PBEsol on HSE06 geometries run on cation-terminated In₀.₅Ga₀.₅As(001)/Al₂O₃ heterostructure, O vacancy (charge 0; 1.7 Å into the amorphous Al2O3 from the interface; nearest its centre are O at 1.6 Å, Al at 1.7 Å and Al at 1.9 Å) in a stack (remark: atoms' shifts narrowly missed their lab check; one small model of the interface; the alloy is an ordered stand-in; includes a wider rearrangement of the stack; its carriers may lie in a trap of the stack's own) finished: initial-state O 1s BE with the defect minus that without it, for one atom 1.6 Å from the defect center = 1.98 eV, initial-state Al 2p BE with the defect minus that without it, for one atom 1.7 Å from the defect center = 0.86 eV, initial-state Al 2p BE with the defect minus that without it, for one atom 1.9 Å from the defect center = 0.85 eV, defect-induced O 1s BE shift without final-state effects (one atom 2.3 Å from the defect center, 3rd highest signed value of the 3 site types there) = -0.91 eV, defect-induced O 1s XPS binding energy shift in the initial-state approximation for an atom located 2.3 Å from the center of the defect, ranked 2nd of the 3 types there in descending order of value = 0.11 eV, defect-induced initial-state O 1s binding-energy shift for one atom 2.3 Å from the defect center (highest value among 3 site types at that distance) = 1.41 eV
RPBE//rev-vdW-DF2 run on MeCp-precovered Ru(0001) (1.9 ligands/nm²) with adsorbed CH₃, 1.59 nm² cell (remark: the same calculation in rev-vdW-DF2 missed its lab check on clean surfaces; the clean surface's cell may differ in width) finished: change in adsorption energy relative to the clean surface (positive = weaker binding) = 0.23 eV
r2SCAN+rVV10 run on Si(100)-(2×1):H with one H bonded to each Si of every dimer, gain peak (mostly the symmetric C-H stretch of CH3 bonded to C) in the infrared difference spectrum (after less before, reacting groups only, field normal to the surface, 20 cm-1 line width) of the step Si-H* + Ir(acac)3 → Si-Ir(acac)2* + Hacac, 1.2 nm² cell (remark: the product may have lower forms) finished: band position (harmonic approximation) = 3019 1/cm
optB86b-vdW run on multilayer MoSe₂ with 4 layers in AbA–BcB–CbC–BaB registry, sites lettered from the bottom, anions in capitals (remark: not checked against measurements; sensitive to the choice of valence shells) finished: interlayer adhesion energy per interface = 25.10 meV Å⁻²
r2SCAN run on zinc-blende indium monophosphide, phosphorus-on-indium antisite defect paired with a selenium-for-phosphorus substitution (P_In–Se_P), charge +1, atom: P with 3 P at 2.25 Å, part of the defect finished: QTAIM atomic charge of P in the ground state = 0.09 e, shift in the QTAIM atomic charge of P from its value in the defect-free crystal = 0.91 e
DD-r2SCAN run on beta-gallium sesquioxide (space group C2/m), sulfur-for-oxygen substitution paired with a gallium vacancy defect (S_O–v_Ga), on the Ga site with 4 O neighbours at a mean 1.84 Å and the O site with 3 Ga neighbours at a mean 1.87 Å, net spin 1 μB at charge +2 and 0 μB at charge +1, in a metastable form at charge +1 (remark: it has rearranged away from the named sites; one charge is never the lowest (negative U); the same atoms are lower as another defect; from an extrapolated curve; such barriers missed their lab check, and real ones can be far lower) finished: classical electron trapping barrier from configuration-coordinate potential energy curves, defect charge +2 before capture = 0.01 eV
r2SCAN+rVV10 run on Zn_3 cluster on the clean GaN(10-10) surface, lowest heaped or upright form finished: shortest intracluster Zn–Zn distance = 2.49 angstrom, d_min(N_surf) = 2.02 angstrom, Q_Bader of the cluster = 0.63 e, m_s of the cluster (Hirshfeld, net) = 0.0 μ_B, cluster–substrate binding energy excluding the relaxation of the detached cluster (positive = bound) = 2.95 eV
HSE06 ΔSCF on r2SCAN geometries run on In-Zn-O in the amorphous phase (In:Zn at. ratio 1:5), O atom (neighbours Zn at 1.94 Å (which has 4 O), Zn at 1.96 Å (4 O), Zn at 1.96 Å (4 O), Zn at 2.03 Å (5 O)), defect-free, quenched sample 5 (remark: not checked against measurements; a learned potential made the glass) finished: E_B(O 1s) − ⟨E_B(O 1s, defect-free film)⟩ = 0.20 eV
r2SCAN+rVV10//rev-vdW-DF2 run on Ta(CH3)3Cl2 adsorbed on Si-terminated TaSi2(10-12) precovered with 13.8 H per nm², 1.53 nm² cell (remark: the same calculation in rev-vdW-DF2 missed its lab check on clean surfaces; it binds differently on the clean surface) finished: change in adsorption energy relative to the clean surface (positive = weaker binding) = 0.64 eV
rev-vdW-DF2 run on (0001) face of beta-Si₃N₄ carrying 6.0 NH₂ sites and 6.0 NH sites per nm², band of the wag of CH2 bonded to C and N (mixed with the umbrella of CH3 bonded to C; one mode per cell) at the reacting site after the step N-Hf(NH2)(NEtMe)2* + NH3 → N-Hf(NH2)2(NEtMe)* + HNEtMe (earlier: Hf(NEtMe)4 binds at N-H and loses NEtMe as HNEtMe, then NH3 replaces the grafted group's NEtMe with NH2, releasing HNEtMe), 1.5 nm² cell (remark: not checked against measurements; the product may have lower forms) finished: IR intensity per cell from the dynamic dipole normal to the surface = 0.8 km/mol
LAK on r2SCAN geometries run on amorphous mixed oxide of indium, gallium and zinc in the atomic proportions 10:1:1, O atom (bonded to 2 In and 1 Zn; 3.56 Å from the defect) at an O vacancy (charge 0; the missing O was bonded to 3 In; nearest metals In at 2.1 Å, In at 2.2 Å, In at 2.8 Å, In at 3.6 Å and In at 3.6 Å) (remark: such values missed their lab check; a learned potential made the glass; it may ionize in a larger cell; includes a lasting rearrangement of the glass) finished: ¹⁷O QCC (C_Q) = 4.29 MHz
LAK on r2SCAN geometries run on SiGe (F-43m) with Be on 6.25% of the Ge sites (1.5×10²¹ cm⁻³), ordered alloy, periodic array of neutral dopants, at the undoped r2SCAN lattice, no spin-orbit coupling (remark: the same calculation in HSE06 missed its lab check) finished: optical effective mass of the undoped host at the same hole concentration in the rigid-band approximation = 0.405 m₀, bare plasma frequency ω_p of the pristine host under rigid-band p-type doping to the same carrier density = 3.16 eV
r2SCAN ΔSCF run on 4H-carborundum, beryllium-for-silicon substitution paired with an oxygen interstitial (Be_Si–Oᵢ), 4H polytype, charge 0, on the Si site with 4 C at 1.89 to 1.90 Å, atom: Be with 1 O at 1.50 Å and 2 C at 1.71 Å, part of the defect (remark: such values missed their lab check, which had only other elements; functionals differ on Be's initial-state shifts) finished: initial-state contribution to the Be 1s core-level shift relative to substitutional Be on the Si site in charge state -2 = 1.02 eV, Be 1s XPS shift due to final-state effects (referenced to beryllium substituting for silicon in the -2 charge state) = 0.62 eV
r2SCAN+rVV10//rev-vdW-DF2 run on N–H scission of adsorbed N,N'-dimethylacetamidine to adsorbed N,N'-dimethylacetamidinate and adsorbed H on Co/Si-terminated CoSi₂(110), HMe-amd: N,N'-dimethylacetamidine, Me-amd: N,N'-dimethylacetamidinate (remark: the same calculation in rev-vdW-DF2 missed its lab check) finished: activation barrier relative to the adsorbed reactant = 0.69 eV, E_TS relative to the gas-phase reactant = -1.43 eV
r2SCAN run on Li at the Σ5 (210)[001] symmetric tilt grain boundary in bcc Mo, substituting on the most open Mo site, one solute atom per 0.89 nm² (remark: this method missed its lab check) finished: segregation energy ΔE_seg from a bulk Mo substitutional site (negative if bound) = -0.30 eV
r2SCAN on HSE06 geometries run on m-zirconium(IV) oxide, gallium-for-zirconium substitution (Ga_Zr), charge +1, spin 1, about C1 symmetry, nucleus: O with 3 Zr at 2.08 to 2.18 Å and 1 O at 2.32 Å, 5.13 Å from the atom with the most spin (remark: a lower, rearranged state exists; in a test radical the isotropic part was over 25% off the all-electron value) finished: ¹⁷O Fermi contact term = -25.3 MHz, axial component of the ¹⁷O hyperfine tensor, (A∥ − A_iso)/2 = -20.9 MHz
r2SCAN run on B1-phase ZnO with Ca occupying 16.7% of cation sites, stress-free, one quasi-random Zn40Ca8O48 cell (remark: the same calculation in r2SCAN+rVV10 missed its lab check) finished: energy difference from the wurtzite phase, E − E_wurtzite = 132.3 meV per formula unit
r2SCAN run on In-Zn-O in the amorphous phase (In:Zn at. ratio 5:1), In atom (bonded to 5 O; 3.63 Å from the defect) at interstitial H (charge -1; as H on metal; nearest metals In at 1.8 Å, In at 2.3 Å, In at 2.5 Å, In at 3.1 Å and In at 3.1 Å) (remark: such values missed their lab check, which had only other elements; a learned potential made the glass; usually not the lowest form at this charge; includes a lasting rearrangement of the glass) finished: C_Q(¹¹⁵In) = -181 MHz, electric-field-gradient (EFG) asymmetry η = 0.74
HSE06-D3//r2SCAN+rVV10 run on MoF₆ on hydroxylated wurtzite ZnO (10-10) with 3.0 on-top OH, 3.0 bridging OH and 3.0 co-adsorbed H₂O molecules per nm², coverage 0.75 per nm², intact (remark: not checked against measurements; at best metastable, as a reacted form is lower in r2SCAN+rVV10; a bond of the surface opens) finished: E_ad (negative values indicate attraction to the surface) = -1.71 eV
HSE06 run on monoclinic HfO2 (space group P21/c), Si on Hf's site next to Ta on Hf's site, charge 0, spin 1/2, about C1 symmetry, nucleus: Si with 3 O at 1.67 to 1.70 Å, part of the defect and with the most spin finished: Voronoi spin population of the atom = 0.605 electrons, net s-electron spin within the atom's projector augmented-wave sphere = 0.183 electrons, N_p↑ − N_p↓ in the atom's PAW sphere = 0.173 electrons, d-projected spin magnetization within the atom's PAW sphere = 0.007 electrons
rev-vdW-DF2 run on reaction Cu(hfac)(cod)(g) + 2 Al(CH3CH(CH2)CH3)3(g) → CuAl2(s) + cod(g) + 3/5 CF2CCHCCF(g) + 11/10 CH3CH(CH3)CH3(g) + 49/10 CH3C(CH2)CH3(g) + 2 CO(g) + 21/5 HF(g), cod: 1,5-cyclooctadiene, hfac: hexafluoroacetylacetonate (remark: this method missed its lab check, putting depositions too far uphill) finished: electronic energy of reaction = 5.45 eV, ΔG_rxn (200 °C, each gas at 1 bar) = -3.45 eV, ΔG_rxn (300 °C, each gas at 1 bar) = -5.16 eV, ΔG_rxn (400 °C, each gas at 1 bar) = -6.86 eV
r2SCAN run on AlN (space group P63mc), ordered alloy with Te on 1 of 8 N sites, wurtzite structure, neutral Al8N7Te cell of symmetry P3m1, in tension along [0001], other stresses relaxed (remark: the structure may change to another form before the highest stress) finished: separation of the aluminum–nitrogen neighbours most extended by the load at 19.6% applied tensile strain = 4.303 angstrom, separation of the aluminum–nitrogen neighbours most extended by the load at 20% applied tensile strain = 4.325 angstrom, separation of the aluminum–nitrogen neighbours most extended by the load at 20.6% applied tensile strain = 4.353 angstrom, separation of the aluminum–nitrogen neighbours most extended by the load at 21.2% applied tensile strain = 4.385 angstrom, separation of the aluminum–nitrogen neighbours most extended by the load at 22.5% applied tensile strain = 4.453 angstrom
r2SCAN on HSE06 geometries run on periclase (magnesium monoxide), hafnium-for-magnesium substitution (Hf_Mg), charge +1, spin 1/2, about D4h symmetry, nucleus: O with 6 Mg at 2.08 to 2.11 Å, 4.71 Å from the atom with the most spin, mean of 8 alike (remark: in a test radical the isotropic part was over 25% off the all-electron value) finished: ¹⁷O Fermi contact term = -1.64 MHz, axial component of the ¹⁷O hyperfine tensor, (A∥ − A_iso)/2 = -0.23 MHz
rev-vdW-DF2 run on bare Pt(111), ordered monolayer of the sulfonic acid C12H26O3S (R-SO3H → RSO3* + ½ H2, R = dodecyl), 5 molecules per nm², 1 per cell (remark: this kind of calculation missed its lab check; such tilts were far too large; includes a rearrangement of the surface) finished: θ_tilt of the chains (vs surface normal) = 33 °
HSE06 on r2SCAN geometries run on amorphous mixed oxide of indium, gallium and zinc in the atomic proportions 2:1:3, In atom (bonded to 6 O; 3.65 Å from the defect) at an O vacancy holding one H (charge +1; as H on metal; the missing O was bonded to 4 In; nearest metals In at 2.1 Å, In at 2.2 Å, In at 2.4 Å, In at 2.7 Å and Zn at 3.0 Å) (remark: such values missed their lab check, which had only other elements; a learned potential made the glass) finished: C_Q(¹¹⁵In) = 243 MHz
r2SCAN run on Ga-Zn-O in the amorphous phase (Ga:Zn at. ratio 1:5), Zn atom (bonded to 4 O; 3.54 Å from the defect) at interstitial H (charge -1; as H on metal; nearest metals Zn at 1.6 Å, Zn at 1.8 Å, Zn at 3.1 Å, Zn at 3.2 Å and Ga at 3.3 Å) (remark: such values missed their lab check; a learned potential made the glass; usually not the lowest form at this charge; the sign means little, as η is near 1) finished: nuclear quadrupole coupling constant C_Q of ⁶⁷Zn = 17.5 MHz, electric-field-gradient (EFG) asymmetry η = 0.90
PW6B95-D3(BJ)//ωB97X-D3(BJ) run on reactant complex for gas-phase abstraction from Sn(CH₃)₄ by atomic oxygen to give Sn(CH₂)(CH₃)₃ and OH, triplet (remark: not checked against measurements) finished: H_rel (298 K, separated reactants as zero) = -4.5 kJ/mol
PBEsol run on bare α-quartz SiO2(0001), closed by siloxane bridges, band of the antisymmetric Si-C stretch of CH3 bonded to Si (mixed with the rock of CH3 bonded to Si; one mode per cell) at the reacting site after the step SiMe3(NMe2) → SiMe3* + NMe2*, 1.4 nm² cell (remark: not checked against measurements; the product may have lower forms; rough, from few k-points) finished: in-plane IR intensity per cell (x + y) = 1.4 km/mol
LAK on r2SCAN geometries run on amorphous In-Ga oxide (In:Ga = 1:2), Ga atom (bonded to 4 O; 3.71 Å from the defect) at interstitial H (charge -1; as H on metal; nearest metals In at 1.9 Å, In at 2.0 Å, Ga at 3.2 Å, Ga at 3.2 Å and In at 3.5 Å) (remark: such values missed their lab check; a learned potential made the glass; usually not the lowest form at this charge; includes a lasting rearrangement of the glass) finished: NQCC C_Q for Ga-71 = 22.5 MHz
optB88-vdW//rev-vdW-DF2 run on SiH₂I₂(ads) on NiSi₂(111) (Si-term., 5.2 CH₂CHCH₂/nm² preadsorbed), 1.15 nm² cell (remark: the same calculation in rev-vdW-DF2 missed its lab check on clean surfaces; the surface itself rearranges; the layer has a lower arrangement that the search missed; the search may have missed a lower arrangement of the layer) finished: adsorption energy, with more negative values meaning stronger binding = -0.72 eV, change in adsorption energy relative to the clean surface (positive = weaker binding) = -0.07 eV
G0W0@ωB97X-D3(BJ)//ωB97X-D3(BJ) run on gaseous FeCp(NH2), name: amido(cyclopentadienyl)iron (remark: not checked against measurements) finished: binding energy of occupied level 19 counted down from the HOMO, degenerate levels counted once = 13.9 eV, binding energy of occupied level 20 counted down from the HOMO, degenerate levels counted once = 13.9 eV, binding energy of occupied level 21 counted down from the HOMO, degenerate levels counted once = 14.2 eV, binding energy of occupied level 22 counted down from the HOMO, degenerate levels counted once = 15.3 eV, binding energy of occupied level 23 counted down from the HOMO, degenerate levels counted once = 15.5 eV, binding energy of occupied level 24 counted down from the HOMO, degenerate levels counted once = 17.6 eV
PBEsol on rescaled r2SCAN geometries run on added oxygen atom in amorphous Ti₄₂C₁₇N₄₁, in one cell, at the most stable site, with nearby atoms Ti 1.98, Ti 2.10, Ti 2.13, Ti 2.14 Å away, without zero-point energy (remark: not checked against measurements; a most stable site has a host atom moved to another place, and a lower one may have been missed; a learned potential made the glass) finished: solution energy per atom at the most stable site relative to triplet O₂ gas = -4.42 eV